the strontium gallium arsenide Sr3Ga2As4 (space group C2/c) was studied in HSE06, where its calculated smallest direct gap equals 1.46 eV.
the cesium manganese vanadium bromide Cs2MnVBr6 (space group Fm-3m) was studied in HSE06, where its calculated smallest direct gap equals 3.08 eV and its mass per unit volume equals 4.49 g/cm3.
36H-SiC was studied in HSE06, where its calculated smallest direct gap equals 3.93 eV. Measurements on SiC (3C, F-43m) find a smallest direct gap of 6.0 eV (298 K).
Within r2SCANh, ordered GeSb0.5P1.5 (space group Pnma) is found to have a calculated smallest direct gap of 2.07 eV and a mass per unit volume of 3.99 g/cm3.